1. U2Co2Al (space group P4/mbm): DFT-r2SCAN mean Bader charge (U) 0.97 e, mean Bader charge (Co) -1.24 e, mean Bader charge (Al) 0.53 e
2. Ag2HgSiTe2Se2 (space group Fmm2): GW (G₀W₀@HSE06) calculated band gap 0.91 eV